Computed values

HSE predicts that C on Al's site next to F on O's site in α-Al2O3 (R-3c) (charge +1, spin 1/2, about C1 symmetry) has a total net spin on aluminum atoms of 0.05 electrons, a total net spin on carbon atoms of 0.68 electrons, a total net spin on fluorine atoms of 0.00 electrons and a total net spin on oxygen atoms of 0.27 electrons.